DFT results

| compound | case | theory | remark | result |
|---|---|---|---|---|
| polar orthorhombic (Pca21) ZrO<sub>2</sub> with Sr on 3.12% of the cation sites and compensating vacancies on 1.56% of the O sites | (001) film at -1% biaxial strain, one quasi-random Zr31SrO63 cell, uniform polarization reversal with oxygen crossing the cation planes, through Pbcm | HSE06 on r²SCAN+rVV10 geometries | not checked against measurements | switching barrier 156.3 meV per formula unit |
| Ce-doped polar orthorhombic ZrO<sub>2</sub> (Pca2₁) with Ce on 6.25% of cation sites | (111) film at +2% biaxial strain, one quasi-random Zr30Ce2O64 cell, uniform polarization reversal with the polar and spacer layers swapping roles | PBEsol | not checked against measurements | switching barrier 19.8 meV per formula unit; energy of the reversed state relative to the start, with the dopants left in place 0.0 meV per formula unit; spontaneous polarization (half the charge switched along c) 46.0 μC/cm² |
| HfO<sub>2</sub> (polar orthorhombic, Pca2_1) co-doped with Al on 3.12% and Gd on 3.12% of cation sites, with charge-compensating vacancies on 1.56% of the O sublattice | stress-free, one quasi-random Hf30AlGdO63 cell, lowest unconstrained path found for polarization reversal in 32 formula units | HSE06 on r²SCAN+rVV10 geometries | not checked against measurements | switching barrier 38.4 meV per formula unit |
| lanthanum-doped wurtzite AlN (4.17% of cation sites) | stress-free, one quasi-random Al46La2N48 cell, lowest unconstrained path found for polarization reversal in 48 formula units | LDA | not checked against measurements | switching barrier 83.1 meV per formula unit |
| wurtzite Al<sub>0.75</sub>Sc<sub>0.25</sub>N with Zn on 6.25% of the cation sites and compensating vacancies on 2.08% of the N sites | stress-free, one quasi-random Al33Sc12Zn3N47 cell, uniform polarization reversal through the layered hexagonal structure | r²SCAN | not checked against measurements | switching barrier 130.8 meV per formula unit; energy of the reversed state relative to the start, with the dopants left in place 22.3 meV per formula unit |
| yttrium-doped wurtzite GaN (33.3% of cation sites) | (0001) film at -2% biaxial strain, one quasi-random Ga32Y16N48 cell, lowest unconstrained path found for polarization reversal in 48 formula units | r²SCAN | not checked against measurements | switching barrier 45.6 meV per formula unit |
| Ce-doped polar orthorhombic Hf<sub>0.5</sub>Zr<sub>0.5</sub>O<sub>2</sub> (Pca2₁) with Ce on 6.25% of cation sites | (001) film at -3% biaxial strain, one quasi-random Hf15Zr15Ce2O64 cell, uniform polarization reversal through the tetragonal structure | LDA | not checked against measurements | switching barrier 39.1 meV per formula unit; energy of the reversed state relative to the start, with the dopants left in place 2.5 meV per formula unit; spontaneous polarization (half the charge switched along c) 61.0 μC/cm² |
| polar orthorhombic (Pca21) ZrO2 with Ca on 3.12% of the cation sites and compensating vacancies on 1.56% of the O sites | (111) film at 0% biaxial strain, one quasi-random Zr31CaO63 cell, uniform polarization reversal through the tetragonal structure | LDA | not checked against measurements | switching barrier 28.4 meV per formula unit; energy of the reversed state relative to the start, with the dopants left in place 13.3 meV per formula unit; spontaneous polarization (half the charge switched along c) 50.9 μC/cm² |
| Hf-doped wurtzite GaN with Hf on 18.8% of cation sites and charge-compensating vacancies on 6.25% of cation sites | stress-free, one quasi-random Ga36Hf9N48 cell, uniform polarization reversal through the layered hexagonal structure | r²SCAN | not checked against measurements | switching barrier 245.4 meV per formula unit; energy of the reversed state relative to the start, with the dopants left in place -3.9 meV per formula unit; spontaneous polarization (half the charge switched along c) 109.8 μC/cm² |
| lanthanum-doped wurtzite Al<sub>0.75</sub>Sc<sub>0.25</sub>N (16.7% of cation sites) | (0001) film at 0% biaxial strain, one quasi-random Al28Sc12La8N48 cell, lowest unconstrained path found for polarization reversal in 48 formula units | PBEsol | not checked against measurements | switching barrier 30.3 meV per formula unit |
| Mg and Ta co-doped wurtzite AlN (25% and 12.5% of cation sites, respectively) | (0001) film at -1% biaxial strain, one quasi-random Al30Mg12Ta6N48 cell, lowest unconstrained path found for polarization reversal in 48 formula units | r²SCAN | not checked against measurements | switching barrier 61.6 meV per formula unit |
| Mg and Ti co-doped wurtzite GaN (8.33% and 8.33% of cation sites, respectively) | stress-free, one quasi-random Ga40Mg4Ti4N48 cell, uniform polarization reversal through the layered hexagonal structure | HSE06 on r²SCAN+rVV10 geometries | not checked against measurements | switching barrier 356.9 meV per formula unit |